With transition-state theory on optB88-vdW//r2SCAN+rVV10 (no better than guessing on published processes), we obtain for the initial uptake of bis(cyclopentadienyl)dihydridomolybdenum after the inhibitor acetic acid (100 Pa; a full layer wherever it stays) on bare TiN(100) against amorphous Al$_2$O$_3$ terminated by 7.2 OH per nm² (precursor at 10 Pa) (remark: r2SCAN+rVV10 missed its lab check on sticking probabilities; first steps on ideal surfaces, not a film's selectivity; one patch of a glass that a learned potential made; the slab has a lower form; this approach missed its lab check on selectivity; uptake on Al2O3 is rough; uptake on TiN(100) is rough) a log10(rate on TiN(100) / rate on Al$_2$O$_3$) at 150 °C of -1.1.